r2SCANh gives Ba9As2Se6 (space group Cmcm) a magnetic moment of 0.00 μB per atom.
DFT-r2SCAN gives Hf2Zr2C3Bi2 (space group P-3m1, No. 164) a formation energy of -0.86 eV per atom.